Simulation summary

Crystal  Symmetry  Functional  Result
L21 InTiPd2  -  DFT-r2SCAN  mean Pd Bader volume 19.4 Å³; mean Ti Bader volume 10.5 Å³; mean In Bader volume 16.4 Å³
BaMg4Sn2  P42/mnm  DFT-r2SCAN  Mg–Sn nearest-neighbor distance 2.99 Å; Ba–Sn nearest-neighbor distance 3.64 Å
Sc8P3Te3S  R-3m  DFT-r2SCAN  average imaginary part of the interband relative permittivity (800–2500 nm) 14
NiHgAgF6  C2/c, #15  r²SCAN+U  V/N 13.9 Å³ per atom
VAlB  Cmcm  DFT-r2SCAN  L* (CIELAB colour) 77; color coordinate a* 0.00; b* coordinate in CIELAB colour space 2; CIELAB chroma C* 2
K2Ag3F8  P4/mmm  DFT-r2SCAN  bulk resistivity times mean free path along the axis where the product is largest 125 ×10⁻¹⁶ Ω m²
anorthite (CAS2)  P-1, #2  DFT-r2SCAN  3p orbital population per Al atom (occupied states) 0.7; barycentre of the filled part of the Al 3p band referenced to the valence band edge Ev -3.42 eV; 3p orbital population per Si atom (occupied states) 0.9; barycentre of the filled part of the Si 3p band referenced to the valence band edge Ev -3.91 eV; 2p orbital population per O atom (occupied states) 5.2; barycentre of the filled part of the O 2p band referenced to the valence band edge Ev -2.34 eV
BiNi2LaAs  P4/nmm, #129  DFT-r2SCAN  bulk resistivity times mean free path along the axis where the product is largest 44.9 ×10⁻¹⁶ Ω m²